First-principles data

Calculations on Sn2TeI2 in R-3m with HSE06+D3 yield a calculated bandgap energy of 1.13 eV.
With r²SCAN+rVV10, we obtain for BaSn12Te13 in R-3 a G-modulus of 27 GPa and an elastic modulus of 66 GPa.
With r²SCAN+D4, we obtain for a (1 1 -1) slab of (C16H17ONSe)(C16H17O2N) in P1 a specific surface energy of 0.11 J/m².
With PBEsol, we obtain for W3ReGa2C in Fd-3m an average volume per atom of 13.4 Å³ per atom.
With HSE06, we obtain for Sr2PdSe in R-3m a calculated direct band gap of 0.89 eV and a calculated band gap with SOC of 0.85 eV.
Calculations on La2ThTa2N6 in I4/mmm with r2SCAN yield a ΔE_f of -1.67 eV per atom.
Calculations on LaPtGa2 (0 1 0) in Cmcm with r2SCAN yield a specific surface energy of 0.97 J/m².
With r²SCAN+D4, we obtain for Zr3N2S2 (0001) in R-3m a specific surface energy of 0.15 J/m².
Calculations on SrBr2 (1 1 1) in Pa-3 with r²SCAN+rVV10 yield a specific surface energy of 0.31 J/m².
With B3LYP, we obtain for TlAu18Al17S36 in P-3m1 a ΔE_f of -0.88 eV per atom.
Calculations on Cu(NO3)2 (1 0 3) in P41212 with r²SCAN+U+rVV10 (remark: perhaps lowered by a distortion) yield a specific surface energy of 0.04 J/m².
Calculations on Ba4Se3 in R-3m with r²SCAN+rVV10 (remark: the magnetic order is undecided) yield a maximum on-site magnetic moment of 0.06 μB, a spontaneous magnetization of 0.01 T and an absolute spin polarisation at the Fermi level of 1 %.
Calculations on PaFe4P12 in Im-3 with r2SCAN yield a ΔE_f of -0.56 eV per atom.
Calculations on Sr20Ag17Au16 in Cm with r²SCAN+rVV10 yield a ΔE_f of -0.49 eV per atom.
With r2SCAN, we obtain for Mg2OsSi in P63/mmc a ΔE_f of -0.27 eV per atom.
Calculations on ZrAuZn in P63/mmc with r2SCAN yield a calculated bandgap energy of 0.00 eV.
With r2SCAN, we obtain for Ag4Hg4V3O12(AsO4) in C2 a G-modulus of 13 GPa and an elastic modulus of 36 GPa.
Calculations on Ti2TaZnC2 in P63/mmc with r2SCAN yield a net spin moment of 0.00 μB per atom.
With r2SCAN, we obtain for Ba4Sr5B6N12 in P-43m a net spin moment of 0.00 μB per atom.
Calculations on ordered Mg0.5Hg0.5Te in Pmc21 with r²SCAN+rVV10 yield a compression modulus of 40 GPa.
With PBEsol, we obtain for Be2Ga2Al4O11 in C2/c an average volume per atom of 8.9 Å³ per atom.
Calculations on Na2CuCr2O8 (0 1 2) in P-1 with r²SCAN+U+rVV10 yield a specific surface energy of 0.41 J/m².
Calculations on CaTh2Ge2 (2 1 0) in P4/mbm with r2SCAN yield a work function φ of 2.83 eV.
Calculations on YGaN2 (1 0 0) in Pna21 (slab: large) with the study of adsorption in HSE06 (starting from r²SCAN's structures) yield a HSE06 ΔE_ads(H) of -0.57 eV.